Simulation summary

AlCpCl2(ads) → AlCpCl(ads) + Cl(ads) on Al/Ru-terminated RuAl (110) by harmonic transition-state theory on optB88-vdW//rev-vdW-DF2 (remark: the same calculation in rev-vdW-DF2 missed its lab check on barriers; an adsorbate's ring lies on the surface, and has nearly left its metal) => log10 k_f(200 °C) in s⁻¹ 9.7, log10 k_f(300 °C) in s⁻¹ 10.4, log10 k_f(400 °C) in s⁻¹ 10.9, log10 k_b (s⁻¹ per site, unit coverages) at 300 °C 13.1
AlCl3* dissociation into AlCl2* and Cl* on Al-terminated Al3Ti(110) with 17.9 preadsorbed Ti atoms per nm², cell cross-section 1.4 nm^2 by harmonic transition-state theory on r²SCAN+rVV10//rev-vdW-DF2 (remark: the same calculation in rev-vdW-DF2 missed its lab check on clean surfaces' barriers; the surface itself rearranges; may include the slab's own magnetism; the program warned about an electronic state; an adsorbed state may be short-lived; it may split as it lands; may be too fast, as any rise to the separated fragments isn't counted) => log10 k_f(200 °C) in s⁻¹ 11.3, log10 k_f(300 °C) in s⁻¹ 11.6, log10 k_f(400 °C) in s⁻¹ 11.7
reaction Rh(acac)(cod)* → Rh(cod)* + acac* on Rh(211) precovered with 1.1 acac per nm², 1.78 nm² cell, acac: acetylacetonate, cod: 1,5-cyclooctadiene by harmonic transition-state theory on RPBE//rev-vdW-DF2 (remark: the barrier may be far too high, as the path may not begin at the reactant's lowest pose; may be too fast, as any rise to the separated fragments isn't counted; the reactant is unbound in this method, so this means little) => log10 k_f(200 °C) in s⁻¹ -1.5, log10 k_f(300 °C) in s⁻¹ 1.3, log10 k_f(400 °C) in s⁻¹ 3.2
transfer of one chlorine atom from NiCl2* to the surface, leaving NiCl*, on Ni/Si-terminated NiSi(111) at an initial coverage of 7.8 Ni* per nm², cell cross-section 1.16 nm^2 by harmonic transition-state theory on optB88-vdW//rev-vdW-DF2 (remark: the same calculation in rev-vdW-DF2 missed its lab check on clean surfaces' barriers; it may split as it lands; the barrier may be too high, as the path starts above the reactants' lowest state; the saddle has no imaginary mode on a rigid slab) => log10 k_f(200 °C) in s⁻¹ 10.3, log10 k_f(300 °C) in s⁻¹ 10.7, log10 k_f(400 °C) in s⁻¹ 11.0
N2H4* → NH2NH* + H* on Mo(110) already carrying 2.9 × 10¹⁴ (CH3)3CN/cm², cell cross-section 1.75 nm^2 by harmonic transition-state theory on RPBE//rev-vdW-DF2 => log10 k_f(200 °C) in s⁻¹ 8.9, log10 k_f(300 °C) in s⁻¹ 9.7, log10 k_f(400 °C) in s⁻¹ 10.2, log10 k_b (s⁻¹ per site, unit coverages) at 300 °C -2.9
H2* → 2 H* on silicon-terminated Mo3Si(110) precovered with 8.9 silicon atoms per square nanometre, cell cross-section 1.35 nm^2 by harmonic transition-state theory on RPBE//rev-vdW-DF2 (remark: DFT didn't follow the whole path) => log10 k_f(200 °C) in s⁻¹ 5.9, log10 k_f(300 °C) in s⁻¹ 6.8, log10 k_f(400 °C) in s⁻¹ 7.5, log10 k_b (s⁻¹ per site, unit coverages) at 300 °C 3.9, log10 of the reaction probability per gas-surface collision at 300 °C -5.6
surface decomposition of Al(CH3)Cl* to Al(CH3)* + Cl* on the Al termination of NiAl(100) by harmonic transition-state theory on RPBE//rev-vdW-DF2 => log10 k_f(200 °C) in s⁻¹ 12.2, log10 k_f(300 °C) in s⁻¹ 12.3, log10 k_f(400 °C) in s⁻¹ 12.4, log10 k_b (s⁻¹ per site, unit coverages) at 300 °C 6.3
reaction CH3OH* → CH3* + OH* on Ru(10-15) precovered with 1.2 dmpd per nm², 1.69 nm² cell, dmpd: 2,4-dimethylpentadienyl by harmonic transition-state theory on rev-vdW-DF2 (remark: this method missed its lab check on clean surfaces' barriers) => log10 k_f(200 °C) in s⁻¹ -0.4, log10 k_f(300 °C) in s⁻¹ 2.1, log10 k_f(400 °C) in s⁻¹ 3.8, log10 k_b (s⁻¹ per site, unit coverages) at 300 °C -9.2, log10 of the reactive sticking probability at 300 °C, assuming no blocking by the layer -6.2